{"compound": "low-density amorphous structure of InGaZnO4 at 4.75 grams per cubic centimetre", "system": "O atom (neighbours Ga at 1.84 Å (which has 4 O), In at 2.11 Å (6 O), In at 2.20 Å (5 O)), defect-free, melt-quenched sample 7, broadened by 1 eV, energy scale aligned to the experimental peak of ZnO", "method": "r2SCAN with half a core hole", "remark": "not checked against measurements; a learned potential made the glass", "O K-edge absorption intensity at the top of peak 1 of 4 (as a cross section) [Mb]": 1.23, "O K-edge XANES peak height (absolute cross section, 2nd of 4 peaks) [Mb]": 0.88, "O K-edge XANES peak cross-section (peak 3 of 4) [Mb]": 0.75, "σ_peak (O K-edge, peak 4 of 4) [Mb]": 0.65}
{"compound": "second transition state for Sc–N bond cleavage in ScF2(H2O)-NHSc(OH)2(H2O) (ScN cluster model) by HF in aqueous solution", "system": "3 further explicit waters, etchant at 1 mol/L, a path on which the metal first binds the new group; at this point: Sc-N breaks and H transfer", "method": "B3LYP-D4/C-PCM", "Sc(central)–N(leaving) bond length [Å]": 2.867, "imaginary frequency (absolute value) [cm-1]": 165}